## a-Ti0.8Ga0.2O1.9/GaN interface
r²SCAN with hybrid band edges results
remark: a learned potential made the glass
hole barrier: 1.03 eV

## TiRu(111)/BiF3(100) contact
r²SCAN+rVV10 with HSE06 band edges results
remark: this method failed a lab check: a barrier's change between two metals on one substrate
hole barrier: 3.56 eV

## a-HfO2–Pb3Al interface
r²SCAN with HSE06 band edges results
remark: a learned potential made the glass; doubtful
hole barrier: 4.12 eV

## a-NbO1.52N0.65/4H-SiC interface
r²SCAN with hybrid band edges results
remark: a learned potential made the glass
hole barrier: 1.04 eV

## a-SiO2–Cd interface
r²SCAN with HSE06 band edges results
remark: a learned potential made the glass; doubtful
hole barrier: 5.42 eV

## a-ZrO2–Sc3Mg interface
r²SCAN with HSE06 band edges results
remark: a learned potential made the glass; doubtful
hole barrier: 4.36 eV

## Hf3Ni on amorphous HfO2
r²SCAN with HSE06 band edges results
remark: a learned potential made the glass; doubtful
hole barrier: 4.39 eV

## Co2MnSi(111)/Bi2GeTe4(0001) contact
r²SCAN+rVV10 with HSE06 band edges results
remark: this method failed a lab check: a barrier's change between two metals on one substrate
hole barrier: 0.531 eV

## PtSb(10-11)/PbTe(100) contact
r²SCAN+rVV10 with HSE06 band edges results
remark: this method failed a lab check: a barrier's change between two metals on one substrate
hole barrier: 0.385 eV

## a-Al2O3–Co3Ni interface
r²SCAN with HSE06 band edges results
remark: a learned potential made the glass; doubtful
hole barrier: 3.93 eV

## Pt3Hf on amorphous HfSiO4
r²SCAN with HSE06 band edges results
remark: a learned potential made the glass; doubtful
hole barrier: 3.82 eV

## a-HfO2–Hf3Sn interface
r²SCAN with HSE06 band edges results
remark: a learned potential made the glass; doubtful
hole barrier: 4.34 eV

## 1L-Bi2Se3/Hf(0001)
r²SCAN+rVV10 with HSE06 band edges results
remark: the sheet didn't stay whole; this method failed a lab check: a barrier's change between two contacts, against spectra
hole barrier: 1.62 eV

## ZrNi3(10-10)/Bi2Se3(0001) contact
r²SCAN+rVV10 with HSE06 band edges results
remark: this method failed a lab check: a barrier's change between two metals on one substrate
hole barrier: 0.640 eV

## a-SiO2–Ta3Mo interface
r²SCAN with HSE06 band edges results
remark: a learned potential made the glass; doubtful
hole barrier: 5.26 eV

## amorphous Si0.8Lu0.2O1.9 on GaN
r²SCAN with hybrid band edges results
remark: a learned potential made the glass
hole barrier: 1.86 eV

## a-ZrO2–CoV interface
r²SCAN with HSE06 band edges results
remark: a learned potential made the glass; doubtful
hole barrier: 3.80 eV

## a-Al0.5Sc0.5O0.91N0.39/4H-SiC interface
r²SCAN with hybrid band edges results
remark: a learned potential made the glass
hole barrier: 1.02 eV

## a-SiO2–CuW interface
r²SCAN with HSE06 band edges results
remark: a learned potential made the glass; doubtful
hole barrier: 5.15 eV

## BeNb on amorphous HfO2
r²SCAN with HSE06 band edges results
remark: a learned potential made the glass; doubtful
hole barrier: 4.26 eV

## Zr on amorphous Al2O3
r²SCAN with HSE06 band edges results
remark: a learned potential made the glass; doubtful
hole barrier: 4.71 eV

## a-HfSiO4–PtSi3 interface
r²SCAN with HSE06 band edges results
remark: a learned potential made the glass; doubtful
hole barrier: 4.53 eV

## a-HfO2–Ir3Sr interface
r²SCAN with HSE06 band edges results
remark: a learned potential made the glass; doubtful
hole barrier: 4.28 eV

## a-Al2O3–MoY interface
r²SCAN with HSE06 band edges results
remark: a learned potential made the glass; doubtful
hole barrier: 4.92 eV